First-principles data

compound; space group; system; method; result
ordered Mg₀.₅Cd₀.₅S; P3m1, trigonal; -; HSE06@PBE; computed minimum direct energy gap 2.969 eV
Rb₂WCl₆; Fm-3m, cubic; same cell size and shape as Cs₂WCl₆; DFT-LDA; N(E) within ~0.2 eV of E_F 1.056 states/eV per atom